First-principles data

Fe3Ni3Sb2As [P-6] | GGA-PBEsol (remark: not the ground state; doubtful: the cell and its end members may not have kept one structure) | excess enthalpy over a mechanical mixture of P-62m FeNiAs and P-62m FeNiSb: -4.061 meV atom⁻¹